Computed values

1. ionizing electron–HfCl3(NH2) collision in the gas phase that yields the HfCl3 cation, a neutral NH2 fragment and 2 free electrons: r2SCAN-D4//ωB97X-D3(BJ) (remark: not checked against measurements) thermochemical threshold E_th(0 K) 12.27 eV
2. gas-phase reaction e + AlBrI → AlI + Br⁺ + 2e: PBE0-D3(BJ)//ωB97X-D3(BJ) (remark: not checked against measurements) thermochemical threshold E_th(0 K) 14.31 eV
3. the gas-phase dissociative electron attachment e⁻ + OsO2Cl → OsOCl + O⁻: B2GP-PLYP-D3(BJ)//ωB97X-D3(BJ) (remark: not checked against measurements; includes a large, rough spin-orbit shift) thermochemical threshold E_th(0 K) 4.79 eV
4. gas-phase ion-pair formation e⁻ + Si(O)HMe → SiHMe⁺ + O⁻ + e⁻: ωB97M-V//ωB97X-D3(BJ) (remark: not checked against measurements) thermochemical threshold E_th(0 K) 13.23 eV
5. gas-phase dissociative electron attachment e⁻ + Hguan → guan + H⁻, parent molecule: N,N'-diisopropyl-N'',N''-dimethylguanidine, guan: the neutral radical of the N,N'-diisopropyl-2-dimethylamidoguanidinato ligand: PBE0-D3(BJ)//ωB97X-D3(BJ) (remark: not checked against measurements) thermochemical threshold E_th(0 K) 3.40 eV
6. the gas-phase dissociative electron attachment e⁻ + Mo(NtBu)2(OH) → Mo(NtBu)(OH)⁻ + NtBu: ωB97M-V//ωB97X-D3(BJ) (remark: not checked against measurements) thermochemical threshold E_th(0 K) 3.38 eV
7. loss of F⁻ from CHF2Cl on gas-phase electron attachment to leave neutral CHFCl: PBE0-D3(BJ)//ωB97X-D3(BJ) (remark: not checked against measurements) thermochemical threshold E_th(0 K) 1.68 eV
8. gas-phase ion-pair formation e⁻ + VO(OMe)2 → VO(OMe)⁻ + OCH3⁺ (rearranged) + e⁻: B2GP-PLYP-D3(BJ)//ωB97X-D3(BJ) (remark: not checked against measurements) thermochemical threshold E_th(0 K) 10.52 eV